## Ge substituting for Cu at the (101)[010] symmetric tilt grain boundary in θ-CuAl2, one solute atom per 0.92 nm²
r²SCAN results
remark: not checked against measurements; a lower structure of the clean boundary exists
segregation energy from a substitutional site in bulk CuAl2 (negative if bound) (most stable site): -0.08 eV